{"compound": "ScNb3Fe3CoAl16", "space_group": "P4mm", "method": "r2SCAN meta-GGA", "heat of formation [eV per atom]": -0.37}
{"compound": "BiRuO5", "space_group": "P21, no. 4", "method": "r²SCAN+rVV10", "heat of formation [eV per atom]": -0.94}
{"compound": "YMn4C3", "space_group": "Pm, no. 6", "method": "r2SCAN meta-GGA", "heat of formation [eV per atom]": -0.10}
{"compound": "BaAl2O(BO3)2", "space_group": "R32, no. 155", "method": "r²SCAN+rVV10", "heat of formation [eV per atom]": -3.08}